DFT results

We ran HSE06 on WV2Si6(0 0 1) (space group C222, #21) (film 6.4 angstroms in thickness) and found that its calculated Eg is 0.00 eV.
When TiCu9 (space group C2/m) is calculated with r2SCAN, the formation energy is -0.02 eV per atom.
We ran PBE0+SOC on ordered Sc0.2In0.4Ga0.4N (space group Cm, #8) and found that its calculated largest eigenvalue gap in the neighborhood of the Fermi level is 2.834 eV and its calculated ε(lowest unoccupied) − ε(highest occupied) is 2.834 eV.
When the (010) surface of Ca2PbSnO6 (space group P21/c) (5.8 Å film) is calculated with AM05, the calculated lowest direct bandgap is 1.418 eV.
When GaPd2Mg(1 1 0) (space group Fm-3m, #225) (film 8.7 angstroms in thickness) is calculated with HSE06, the WF is 4.45 eV.
When ordered Hf0.5Ti0.5MoN2(0 1 0) (space group C2/m, #12) (film 7.2 angstroms in thickness) is calculated with HSE06, the calculated Eg is 0.00 eV.
When SnLaO(1 0 0) (space group P4/nmm, #129) (film 4.0 angstroms in thickness) is calculated with r2SCAN, the average nearest-neighbor distance is 2.469 Å, the film thickness (nucleus to nucleus) is 1.972 Å and the separation of the closest pair of atoms is 2.279 Å.
When Al2Sc2La(1 0 0) (space group P4/mbm, #127) (film 17.0 angstroms in thickness) is calculated with GAM (remark: doubtful: it includes the strain energy of another functional's geometry), the E_surf is 1.74 J m⁻².
We ran optB86b-vdW on ScHI2 (space group R3m, #160) (remark: doubtful) and found that its effective mass of electrons is 1.02 m0.
When ThCs2I6(1 1 1) (space group Fm-3m, #225) (film 13.7 angstroms in thickness) is calculated with HSE06, the E_surf is 0.03 J m⁻².
When Li substituting for Co in Co2AlSi2 (space group P-3m1) (1 in 12) is calculated with r2SCAN, the energy of substitution is 1.32 eV.
We ran r2SCAN on SrP3 (space group C2/m) and found that its V/N is 22.3 Å^3/atom.
We ran PBEsol on NbCaB4(11-20) (space group P6/mmm, #191) (film 4.6 angstroms in thickness) and found that its WF is 3.68 eV.
We ran r2SCAN on platinum incorporated on the iridium sublattice in IrLa3O7 (space group Cmcm, #63) (site fraction 1/4) and found that its unit-cell edge length a is 11.26 Å, its lattice constant b is 7.463 Å, its unit cell dimension c is 7.607 Å, its doped-site bond distance d_avg, averaged over the 6 nearest neighbours is 2.046 Å and its lattice volume change on a per-atom basis is 0.120 %.
When AuSn(1 1 0) (space group Pm-3m, #221) (film 12.3 angstroms in thickness) is calculated with PBEsol, the E_surf is 0.50 J m⁻².
We ran PET-OMAD-S (machine-learned potential) on La6AuAg2 (space group P-3m1) and found that its formation energy is -0.37 eV per atom.
When a neutral Se-on-S antisite (site 2 of 7) in HfSn3S7Se (space group Cm) (24-atom cell, from the pure elements) is calculated with r2SCAN+D3(BJ), the formation energy E_f is 0.32 eV.
When Cs2Sr2STe2 (space group C2/m) is calculated with BEEF-vdW, the V/N is 49.0 Å^3/atom.
We ran HSE06 on Hf6Ta2Si2GeC (space group C2) and found that its formation energy is -0.53 eV per atom.
When Cu6As2PS7 (space group P1, #1) (close dopant pair) is calculated with HSE06 (remark: doubtful: the run may have ended in a false, metastable or unconverged electronic or spin state), the density of states N(E) averaged over approximately EF ± 0.4 eV is 0.170 states/eV per atom.
We ran BEEF-vdW on Cu3RuY4(1 1 0) (space group P4/mmm, #123) (film 7.2 angstroms in thickness) (remark: doubtful: it includes the strain energy of another functional's geometry) and found that its E_surf is 1.23 J m⁻².
When the (0001) surface of α-Ga2O3 (space group R-3c) (4.5 Å film) is calculated with LDA, the electron affinity χ is 4.17 eV. Measurements on Ga2O3 (β) find an electron affinity of 4 eV (bulk).
We ran PET-OMat-S (machine-learned potential) on CaZn2AlSi (space group Imm2) and found that its minimum optical phonon frequency ω_min at the Γ point (imaginary modes negative) is 103.7 cm-1.
When ordered In0.6Ga0.4P0.2Sb0.8(0 1 0) (space group Imm2, #44) (film 8.8 angstroms in thickness) is calculated with HSE06, the calculated lowest direct bandgap is 0.608 eV.